First-principles data

GGA-PBEsol gives LaGeSi (P63/mmc, No. 194) a DOS within ~0.2 eV of E_F of 0.719 states/eV per atom, a direction-averaged ω_p of 5.980 eV, a free-carrier plasma energy in the ab plane of 6.487 eV, a c-axis Drude plasma frequency of 4.807 eV, a direction-averaged ρλ of 8.870 10⁻¹⁶ Ω m² and a product of resistivity and electron mean free path in the ab plane of 7.761 10⁻¹⁶ Ω m². r²SCAN predicts that YAs (yttrium monoarsenide) (Fm-3m, No. 225) (constrained to the ScAs lattice) has a DOS within ~0.2 eV of E_F of 0.098 states/eV per atom, a direction-averaged ω_p of 2.893 eV and a direction-averaged ρλ of 49.11 10⁻¹⁶ Ω m². r²SCAN predicts that YTe (yttrium monotelluride) (P-6m2, No. 187) (constrained to the ZrTe lattice) has a DOS within ~0.2 eV of E_F of 1.168 states/eV per atom and a ⟨v_F⟩ of 2.972 10⁵ m/s. rSCAN predicts that ordered Mg0.5Zn0.5Ag (Fm-3m, No. 225) has a DOS within ~0.2 eV of E_F of 0.251 states/eV per atom and a ⟨v_F⟩ of 13.94 10⁵ m/s. TPSS predicts that NiSe (nickel monoselenide) (P63/mmc, No. 194) (constrained to the NiS lattice) has a DOS within ~0.2 eV of E_F of 0.540 states/eV per atom, a ⟨v_F⟩ of 4.471 10⁵ m/s and a maximum spin magnetic moment on a single atom of 0.000 μB. GGA-PBEsol gives Cu2CdS2 (I4/mmm, No. 139) a DOS within ~0.2 eV of E_F of 0.374 states/eV per atom. GGA-PBE predicts that ordered PtGe0.5Si0.5 (Pmm2, No. 25) (constrained to the Ni2GeSi lattice) has a DOS within ~0.2 eV of E_F of 0.107 states/eV per atom. GGA-PBEsol gives AlPdLi2 (F-43m, No. 216) a DOS within ~0.2 eV of E_F of 0.363 states/eV per atom, a ⟨v_F⟩ of 8.573 10⁵ m/s, an isotropic shear modulus μ (Hill approximation) of 33.64 GPa, a Hill-averaged Young's modulus of 87.76 GPa, a c11 of 96.43 GPa and a c12 of 63.89 GPa.